the tetragonal Ir2LaAs2(100) surface (P4/nmm, #129) (8.7-Å-thick slab) was studied in PW91, where its density of states within about 0.2 eV of the Fermi energy equals 0.525 states/eV per atom.